Ca₅Sn₂As₆ (Pbam) | r2SCAN+rVV10 | calculated density 4.45 g/cm^3 | energy above the lowest-energy combination of other phases 11 meV per atom | energy of cohesion 3.84 eV/atom
CaAg₂(CO₃)₂ (R3̄) | DFT-r2SCAN | calculated density 4.54 g/cm^3 | energy above the lowest-energy combination of other phases 27 meV per atom | energy of cohesion 5.19 eV/atom
Li₄BaZn (Cmmm) | DFT-r2SCAN | calculated density 2.46 g/cm^3 | energy above the lowest-energy combination of other phases 40 meV per atom | energy of cohesion 1.67 eV/atom | Fermi-level density of states 0.54 per eV per atom
K3Y4Te8 (R-3m) | r2SCAN+rVV10 | calculated density 4.71 g/cm^3 | energy above the lowest-energy combination of other phases 65 meV per atom | energy of cohesion 4.23 eV/atom | Fermi-level density of states 0.28 per eV per atom
vanadyl molybdate (Pnma) | DFT-r2SCAN | calculated density 4.05 g/cm^3 | energy above the lowest-energy combination of other phases 49 meV per atom | energy of cohesion 5.78 eV/atom
Mo2Al3B2 (Cmmm) | DFT-r2SCAN | calculated density 5.78 g/cm^3 | energy of cohesion 5.23 eV/atom | Fermi-level density of states 0.359 per eV per atom
NdMo₂Fe₁₀ (Immm) | DFT-r2SCAN | calculated density 8.21 g/cm^3 | energy above the lowest-energy combination of other phases 98 meV per atom | Fermi-level density of states 0.68 per eV per atom [experiment: NdMo2Fe10 (ThMn12 type, I4/mmm): density 8.3607 g/cm³ (theoretical density from lattice constants)]
VMoO₃ (R3̄) | r2SCAN+U | calculated density 5.86 g/cm^3 | energy above the lowest-energy combination of other phases 1 meV per atom
K₃SrY₂Sc₆Ni₆Bi₇Se₃ (R3m) | DFT-r2SCAN | calculated density 6.03 g/cm^3 | energy above the lowest-energy combination of other phases 61 meV per atom | energy of cohesion 4.12 eV/atom | Fermi-level density of states 0.14 per eV per atom
Ni2Ga2Ge (P3m1) | DFT-r2SCAN | calculated density 7.97 g/cm^3 | energy above the lowest-energy combination of other phases 38 meV per atom | energy of cohesion 4.08 eV/atom | Fermi-level density of states 0.22 per eV per atom
Y4Ta12O35Se (P1), no spin | r2SCANh | calculated density 8.08 g/cm^3
Mo₃O₄ (I4₁/amd) | r2SCAN+U | calculated density 6.54 g/cm^3 | energy above the lowest-energy combination of other phases 211 meV per atom
Y₆Mg₃O₂N₂H₂Se₆ (P1̄) | DFT-r2SCAN | calculated density 4.88 g/cm^3 | energy above the lowest-energy combination of other phases 34 meV per atom | energy of cohesion 5.15 eV/atom
Sn₄TeSe₇ (R3m) | r2SCAN+rVV10 | calculated density 5.82 g/cm^3 | energy above the lowest-energy combination of other phases 22 meV per atom | energy of cohesion 3.33 eV/atom
Ni7PdAl2 (P4/m) | DFT-r2SCAN | calculated density 8.33 g/cm^3 | energy above the lowest-energy combination of other phases 66 meV per atom | energy of cohesion 4.70 eV/atom | Fermi-level density of states 0.78 per eV per atom
InTa₂Se₄ (Pmm2) | r2SCAN+rVV10 | calculated density 7.72 g/cm^3 | energy above the lowest-energy combination of other phases 1 meV per atom | energy of cohesion 5.09 eV/atom | Fermi-level density of states 0.30 per eV per atom
V₄Ni₂Pt₃ (Immm) | DFT-r2SCAN | calculated density 12.56 g/cm^3 | energy above the lowest-energy combination of other phases 64 meV per atom | energy of cohesion 5.47 eV/atom | Fermi-level density of states 0.72 per eV per atom
Ir3O6(O2) (P21/c) | DFT-r2SCAN | calculated density 9.78 g/cm^3 | energy above the lowest-energy combination of other phases 98 meV per atom | energy of cohesion 4.69 eV/atom | Fermi-level density of states 0.45 per eV per atom
Rh₂Pd₂ZnIn₃ (Pn3̄m) | r2SCAN+rVV10 | calculated density 10.78 g/cm^3 | energy above the lowest-energy combination of other phases 52 meV per atom | energy of cohesion 4.28 eV/atom | Fermi-level density of states 0.57 per eV per atom
Ti₂Nb₃N₆ (P6₃/mcm) | DFT-r2SCAN | calculated density 6.48 g/cm^3 | energy of cohesion 6.74 eV/atom | Fermi-level density of states 0.282 per eV per atom
Ti₂₅Pd₂₇Sn₂₆ (R3) | DFT-r2SCAN | calculated density 7.77 g/cm^3 | energy above the lowest-energy combination of other phases 29 meV per atom | energy of cohesion 4.61 eV/atom | Fermi-level density of states 0.27 per eV per atom
DyCoSi (Pnma) | DFT-r2SCAN | calculated density 8.37 g/cm^3 | energy above the lowest-energy combination of other phases 42 meV per atom
CsIr3O6 (P63/m) | DFT-r2SCAN | calculated density 7.48 g/cm^3 | energy above the lowest-energy combination of other phases 82 meV per atom | energy of cohesion 4.86 eV/atom | Fermi-level density of states 0.70 per eV per atom
PbB2O4 (R3c) | DFT-r2SCAN | calculated density 5.48 g/cm^3 | energy of cohesion 6.02 eV/atom [experiment: PbB2O4 (phase not stated): density 5.598 g/cm³ (293 K, anhydrous)]
HgBeTe2 (P-4m2) | DFT-r2SCAN | calculated density 6.76 g/cm^3 | energy above the lowest-energy combination of other phases 57 meV per atom | energy of cohesion 2.48 eV/atom
LaMo6Se4S4 (P1) | DFT-r2SCAN | calculated density 6.38 g/cm^3 | energy above the lowest-energy combination of other phases 6 meV per atom | energy of cohesion 4.99 eV/atom | Fermi-level density of states 0.52 per eV per atom
LaNi4 (R-3m) | DFT-r2SCAN | calculated density 8.43 g/cm^3 | energy above the lowest-energy combination of other phases 26 meV per atom | energy of cohesion 4.73 eV/atom | Fermi-level density of states 0.67 per eV per atom
Ta₂V₂C₃ (C2/m) | DFT-r2SCAN | calculated density 10.51 g/cm^3 | energy above the lowest-energy combination of other phases 2 meV per atom | energy of cohesion 7.55 eV/atom | Fermi-level density of states 0.50 per eV per atom
Ba₂Y(CO₃)₂F₃ (Pbcn) | DFT-r2SCAN | calculated density 4.62 g/cm^3 | energy above the lowest-energy combination of other phases -13 meV per atom | energy of cohesion 6.13 eV/atom
Ag₆Mn₅AuF₃₆ (P1̄) | r2SCAN+U | calculated density 4.79 g/cm^3 | energy above the lowest-energy combination of other phases 9 meV per atom
Mg3ZnO4 (Cm) | DFT-r2SCAN | calculated density 4.47 g/cm^3 | energy above the lowest-energy combination of other phases 23 meV per atom | energy of cohesion 4.86 eV/atom
AlW₂O₆ (P4₂/mnm) | SCAN | calculated density 8.90 g/cm^3 | Fermi-level density of states 0.30 per eV per atom